ordered Hg<sub>0.25</sub>Cd<sub>0.75</sub>Te (Amm2) / r2SCAN meta-GGA (remark: without LO-TO splitting) / highest-frequency Γ mode without LO–TO splitting: 143 cm⁻¹
Sc2ZrO (Cmmm) / HSE06 hybrid DFT / theoretical band-gap energy: 0.00 eV
NaSr<sub>2</sub>InI<sub>2</sub>Br<sub>4</sub> (P1), pressure: 2 GPa / r2SCAN meta-GGA / total (electronic + ionic) dielectric constant: 9.1
ordered Sr<sub>0.75</sub>Ca<sub>0.25</sub>Se (Cmmm) / DFT (PBEsol) / mean atomic volume: 28.6 Å³/atom
Ga<sub>3</sub>B<sub>2</sub>NSb<sub>4</sub> (R3m) / MS2 / density of states within about 0.2 eV of the Fermi energy: 0.170 states/eV per atom
NiPt<sub>3</sub> (Pm-3m), same cell size and shape as TaPt<sub>3</sub> / EAM (force field) (remark: without LO-TO splitting) / highest-frequency Γ mode without LO–TO splitting: 141 cm⁻¹
Cu<sub>3</sub>Zn<sub>2</sub>Al (Cmmm) / DFT (PBEsol) / density of states within about 0.2 eV of the Fermi energy: 0.202 states/eV per atom
SrAl<sub>2</sub>P<sub>2</sub> (P6<sub>3</sub>/mmc), same cell size and shape as SrAl<sub>2</sub>As<sub>2</sub> / PBEsol+D3 (remark: doubtful: the gap is so narrow that the bands may be crossed or inverted) / theoretical direct gap E<sub>g</sub>,dir: 0.994 eV
RbScTe<sub>2</sub> (R-3m), uniaxially strained by +0.5% along [1-100] / r2SCAN meta-GGA / mean transverse strain ε<sub>trans</sub>: -0.130 %
NbMnIrNi (Pmmm) / r2SCAN meta-GGA / formation enthalpy: -0.37 eV atom⁻¹
K<sub>3</sub>Ca<sub>2</sub>F<sub>7</sub> (I4/mmm) / rVV10 / theoretical band-gap energy: 5.74 eV
ordered ZrS<sub>1.5</sub>Te<sub>0.5</sub> (P3m1), -1% equibiaxial strain in (0001) / HISS / density of states within about 0.2 eV of the Fermi energy: 0.132 states/eV per atom